Calculated properties

Cd4Zn3Te7 (space group R3m) by Stillinger-Weber (force field) => isotropic shear modulus μ (Hill approximation) 20.35 GPa, Young's modulus E in the Hill approximation 53.45 GPa, stiffness matrix element C11 82.22 GPa, stiffness matrix element C12 35.79 GPa, stiffness matrix element C13 30.30 GPa, stiffness matrix element C33 73.98 GPa
CsK2InCl6 (space group R-3) by PBEsol => isotropic shear modulus μ (Hill approximation) 5.95 GPa, Young's modulus E in the Hill approximation 15.86 GPa, stiffness matrix element C11 27.52 GPa, stiffness matrix element C12 14.44 GPa, stiffness matrix element C13 10.37 GPa, stiffness matrix element C33 20.51 GPa
Hf2MnFeRu4 (space group I4/mmm) by PET-OMat-S (machine-learned potential) => isotropic shear modulus μ (Hill approximation) 95.52 GPa, Young's modulus E in the Hill approximation 247.8 GPa, stiffness matrix element C11 319.0 GPa, stiffness matrix element C12 150.9 GPa, stiffness matrix element C13 148.3 GPa, stiffness matrix element C33 298.7 GPa
LiAlSi (space group F-43m) by LDA => isotropic shear modulus μ (Hill approximation) 56.71 GPa, Young's modulus E in the Hill approximation 133.4 GPa, stiffness matrix element C11 134.3 GPa, stiffness matrix element C12 35.66 GPa, stiffness matrix element C44 62.26 GPa, Hill-averaged Poisson ratio 0.176
ordered Cd0.25Zn0.75O (space group P-43m) by PET-OMAD-S (machine-learned potential) => isotropic shear modulus μ (Hill approximation) 32.25 GPa, Young's modulus E in the Hill approximation 89.46 GPa, stiffness matrix element C11 155.7 GPa, stiffness matrix element C12 119.8 GPa, stiffness matrix element C44 47.73 GPa, Hill-averaged Poisson ratio 0.387
ordered Mg0.25Cd0.75S (space group P-43m) by r2SCAN => isotropic shear modulus μ (Hill approximation) 18.10 GPa, Young's modulus E in the Hill approximation 49.41 GPa, stiffness matrix element C11 74.01 GPa, stiffness matrix element C12 54.42 GPa, stiffness matrix element C44 27.28 GPa
K2GaScO4 (space group P2/m) by PBEsol => isotropic shear modulus μ (Hill approximation) 61.46 GPa, Young's modulus E in the Hill approximation 155.6 GPa, Hill-averaged Poisson ratio 0.266, vL (polycrystal) 6.794 km s⁻¹, polycrystalline shear wave velocity 3.837 km s⁻¹
BaAu2SnS2Se2 (space group C2) by PET-OMAD-S (machine-learned potential) => isotropic shear modulus μ (Hill approximation) 10.72 GPa, Young's modulus E in the Hill approximation 28.83 GPa, Hill-averaged Poisson ratio 0.344, vL (polycrystal) 2.585 km s⁻¹, polycrystalline shear wave velocity 1.260 km s⁻¹, elastic-constant Debye temperature TD 140.8 K
CuAgHgGeS4 (space group I-4) by PET-OMat-S (machine-learned potential) => isotropic shear modulus μ (Hill approximation) 21.57 GPa, Young's modulus E in the Hill approximation 57.84 GPa, highest Γ-point phonon frequency of the simulation cell 342.0 cm⁻¹, ΔH_mix relative to Cu2HgGeS4 (I-42m) and Ag2HgGeS4 (I-42m) 1.217 meV atom⁻¹, Hill-averaged Poisson ratio 0.341, vL (polycrystal) 4.064 km s⁻¹
ordered Cd0.75Zn0.25Te (space group Pmm2) by Stillinger-Weber (force field) => isotropic shear modulus μ (Hill approximation) 20.08 GPa, Young's modulus E in the Hill approximation 52.44 GPa, highest Γ-point phonon frequency of the simulation cell 257.9 cm⁻¹, Hill-averaged Poisson ratio 0.306, vL (polycrystal) 3.509 km s⁻¹, polycrystalline shear wave velocity 1.855 km s⁻¹
GaAl2Sb3 (space group C2221) by PET-OMAD-S (machine-learned potential) => isotropic shear modulus μ (Hill approximation) 28.55 GPa, Young's modulus E in the Hill approximation 71.39 GPa, Hill-averaged Poisson ratio 0.250, HV (empirical estimate) 4.311 GPa, vL (polycrystal) 4.281 km s⁻¹, polycrystalline shear wave velocity 2.470 km s⁻¹
IrAsTe (space group Pmn21) by PBEsol => isotropic shear modulus μ (Hill approximation) 82.33 GPa, Young's modulus E in the Hill approximation 208.4 GPa, Hill-averaged Poisson ratio 0.266, vL (polycrystal) 4.903 km s⁻¹, polycrystalline shear wave velocity 2.769 km s⁻¹, elastic-constant Debye temperature TD 335.9 K
CsRb3Au2HCl (space group Pm) by PBEsol => isotropic shear modulus μ (Hill approximation) 5.72 GPa, Young's modulus E in the Hill approximation 14.77 GPa, highest Γ-point phonon frequency of the simulation cell 467.8 cm⁻¹, ΔH_mix relative to Cs4Au2HCl (P2/m) and Rb4Au2HCl (P2/m) 0.676 meV atom⁻¹, Hill-averaged Poisson ratio 0.291, vL (polycrystal) 2.050 km s⁻¹
ordered Hf0.5Ti0.5N (space group Pmma) by PET-OMAD-S (machine-learned potential) => isotropic shear modulus μ (Hill approximation) 150.3 GPa, Young's modulus E in the Hill approximation 375.6 GPa, Hill-averaged Poisson ratio 0.249, vL (polycrystal) 6.661 km s⁻¹, polycrystalline shear wave velocity 3.850 km s⁻¹, elastic-constant Debye temperature TD 582.7 K
KSeO2Cl (space group P21/m) by PBEsol => isotropic shear modulus μ (Hill approximation) 3.93 GPa, Young's modulus E in the Hill approximation 10.55 GPa, Hill-averaged Poisson ratio 0.341, vL (polycrystal) 2.446 km s⁻¹, polycrystalline shear wave velocity 1.201 km s⁻¹
scandium tantalate (ScTaO4) (space group I41md) by PET-OMAD-S (machine-learned potential) => isotropic shear modulus μ (Hill approximation) 84.37 GPa, Young's modulus E in the Hill approximation 221.9 GPa, stiffness matrix element C11 418.1 GPa, stiffness matrix element C12 19.90 GPa, stiffness matrix element C13 132.1 GPa, stiffness matrix element C33 413.1 GPa
CsRbLiRhBr6 (space group P3m1) by PBEsol => isotropic shear modulus μ (Hill approximation) 5.39 GPa, Young's modulus E in the Hill approximation 14.01 GPa, highest Γ-point phonon frequency of the simulation cell 289.6 cm⁻¹, ΔH_mix relative to Rb2LiRhBr6 (P-3m1) and Cs2LiRhBr6 (P-3m1) 0.618 meV atom⁻¹, Hill-averaged Poisson ratio 0.299
ordered ZrS0.5SeTe0.5 (space group Pm) by HSE06+D3(BJ) => isotropic shear modulus μ (Hill approximation) 29.00 GPa, Young's modulus E in the Hill approximation 69.68 GPa, Hill-averaged Poisson ratio 0.202
ordered Ba0.5Ca0.5F2 (space group Cmc21) by PBEsol => isotropic shear modulus μ (Hill approximation) 19.00 GPa, Young's modulus E in the Hill approximation 50.20 GPa, Hill-averaged Poisson ratio 0.321, vL (polycrystal) 4.226 km s⁻¹, polycrystalline shear wave velocity 2.169 km s⁻¹
Ag2ScGaSe4 (space group I-4) by PBEsol => isotropic shear modulus μ (Hill approximation) 10.74 GPa, Young's modulus E in the Hill approximation 30.36 GPa, stiffness matrix element C11 65.81 GPa, stiffness matrix element C12 53.35 GPa, stiffness matrix element C13 53.68 GPa
Ag2GeTe2Se (space group Cmc21) by MACE-MPA-0 (machine-learned potential) => isotropic shear modulus μ (Hill approximation) 9.90 GPa, Young's modulus E in the Hill approximation 27.17 GPa, Hill-averaged Poisson ratio 0.372, vL (polycrystal) 2.933 km s⁻¹, polycrystalline shear wave velocity 1.323 km s⁻¹, elastic-constant Debye temperature TD 142.2 K
SrK2SiS3Se (space group P1) by PET-MAD-S 1.6 (machine-learned potential) => isotropic shear modulus μ (Hill approximation) 11.70 GPa, Young's modulus E in the Hill approximation 30.44 GPa, Hill-averaged Poisson ratio 0.301, vL (polycrystal) 3.797 km s⁻¹, polycrystalline shear wave velocity 2.025 km s⁻¹, elastic-constant Debye temperature TD 224.9 K
SnPbGe3Si3 (space group Pm) by PET-OMAD-S (machine-learned potential) => isotropic shear modulus μ (Hill approximation) 29.67 GPa, Young's modulus E in the Hill approximation 76.39 GPa, highest Γ-point phonon frequency of the simulation cell 379.3 cm⁻¹, ΔH_mix relative to Sn2Ge3Si3 (Pm) and Pb2Ge3Si3 (Pm) -3.282 meV atom⁻¹, Hill-averaged Poisson ratio 0.287, vL (polycrystal) 4.344 km s⁻¹
Pt2B (space group Pnnm) by PET-OMat-S (machine-learned potential) => isotropic shear modulus μ (Hill approximation) 51.76 GPa, Young's modulus E in the Hill approximation 144.2 GPa, Hill-averaged Poisson ratio 0.394, vL (polycrystal) 4.205 km s⁻¹, polycrystalline shear wave velocity 1.762 km s⁻¹, elastic-constant Debye temperature TD 250.3 K
BaRaCaSeO6 (space group F-43m) by vdW-DF2 => isotropic shear modulus μ (Hill approximation) 61.57 GPa, Young's modulus E in the Hill approximation 153.0 GPa, stiffness matrix element C11 176.8 GPa, stiffness matrix element C12 60.15 GPa, stiffness matrix element C44 63.83 GPa
ScPdCu (space group Cmcm) by PET-OMat-S (machine-learned potential) => isotropic shear modulus μ (Hill approximation) 36.57 GPa, Young's modulus E in the Hill approximation 98.82 GPa, Hill-averaged Poisson ratio 0.351, vL (polycrystal) 4.719 km s⁻¹, polycrystalline shear wave velocity 2.260 km s⁻¹, elastic-constant Debye temperature TD 296.5 K
ordered In0.6Al0.4P0.8As0.2 (space group Imm2) by PET-OMAD-S (machine-learned potential) => isotropic shear modulus μ (Hill approximation) 32.59 GPa, Young's modulus E in the Hill approximation 84.52 GPa, Hill-averaged Poisson ratio 0.297, HV (empirical estimate) 4.921 GPa, vL (polycrystal) 5.200 km s⁻¹, polycrystalline shear wave velocity 2.795 km s⁻¹
ordered GeS0.2Se0.4Te0.4 (space group Cm) by PBEsol => isotropic shear modulus μ (Hill approximation) 31.92 GPa, Young's modulus E in the Hill approximation 77.75 GPa, Hill-averaged Poisson ratio 0.218, vL (polycrystal) 3.905 km s⁻¹, polycrystalline shear wave velocity 2.345 km s⁻¹
FrPtH (space group Cmcm) by BEEF-vdW => isotropic shear modulus μ (Hill approximation) 7.24 GPa, Young's modulus E in the Hill approximation 19.32 GPa, Hill-averaged Poisson ratio 0.334, vL (polycrystal) 1.913 km s⁻¹, polycrystalline shear wave velocity 0.955 km s⁻¹
ordered HgTe0.75Se0.25 (space group P-43m) by PBEsol => isotropic shear modulus μ (Hill approximation) 13.38 GPa, Young's modulus E in the Hill approximation 36.46 GPa, highest Γ-point phonon frequency of the simulation cell 149.7 cm⁻¹, ΔH_mix relative to HgTe (F-43m) and HgSe (F-43m) 8.406 meV atom⁻¹, Hill-averaged Poisson ratio 0.362, vL (polycrystal) 2.791 km s⁻¹
Hg3Ga3Te2SeI3 (space group P31m) by PBEsol+D4 => isotropic shear modulus μ (Hill approximation) 14.41 GPa, Young's modulus E in the Hill approximation 36.64 GPa, highest Γ-point phonon frequency of the simulation cell 256.3 cm⁻¹, ΔH_mix relative to HgGaTeI (P3m1) and HgGaSeI (P3m1) -0.421 meV atom⁻¹, Hill-averaged Poisson ratio 0.271
ordered Ba0.5Sr0.5Cd2N2 (space group C2/m) by PET-OMAD-S (machine-learned potential) => isotropic shear modulus μ (Hill approximation) 51.90 GPa, Young's modulus E in the Hill approximation 132.1 GPa, highest Γ-point phonon frequency of the simulation cell 442.8 cm⁻¹, ΔH_mix relative to SrCd2N2 (P-3m1) and BaCd2N2 (P-3m1) 11.57 meV atom⁻¹, Hill-averaged Poisson ratio 0.273, vL (polycrystal) 4.804 km s⁻¹